Calculated properties

compound  space group  functional  f → unoccupied band transition energy within Hubbard-I [eV]
SmPd2As2  I4/mmm, No. 139  PBEsol  6.2
SmBiPo  P4/nmm, No. 129  PBEsol  5.9